First-principles data

1. orthorhombic Nb4CN3 in Amm2, P-6m2 order: BLYP density of states within about 0.4 eV of the Fermi level 0.339 states/eV per atom
2. trigonal GeGa4Te7 in P-3m1: LDA (remark: doubtful) density of states within about 0.4 eV of the Fermi level 0.471 states/eV per atom
3. monoclinic AuCu3Sn4 in C2, +0.5% biaxial strain in the (001) plane: r2SCAN density of states within about 0.4 eV of the Fermi level 0.314 states/eV per atom, energy relative to the unstrained cell 0.473 meV/atom, mean in-plane stress, positive in tension 0.686 GPa
4. TaNbW2Se8 in P-6m2, -1.5% uniaxial strain along [11-20], other dimensions held: PBE density of states within about 0.4 eV of the Fermi level 0.368 states/eV per atom
5. orthorhombic BaFe2P2I2 in Immm, spins ferromagnetic: r2SCAN density of states within about 0.4 eV of the Fermi level 0.411 states/eV per atom, spin polarisation near the Fermi level -10.98 %, largest spin moment on one atom 1.579 μB
6. Hf3NbO8 in Pmm2: optB88-vdW (remark: doubtful) density of states within about 0.4 eV of the Fermi level 0.302 states/eV per atom
7. monoclinic Nb4MnC2S4 in P2/m, +3% uniaxial strain along [100]: LDA density of states within about 0.4 eV of the Fermi level 0.470 states/eV per atom, spin polarisation near the Fermi level -14.58 %, largest spin moment on one atom 1.500 μB
8. tetragonal Ba2Ti2Co2As4O in I4/mmm, +2.4% biaxial strain in the (001) plane, other dimensions held: PBE density of states within about 0.4 eV of the Fermi level 0.685 states/eV per atom, spin polarisation near the Fermi level 3.95 %, largest spin moment on one atom 0.642 μB, energy relative to the unstrained cell 14.09 meV/atom, mean in-plane stress, positive in tension 4.583 GPa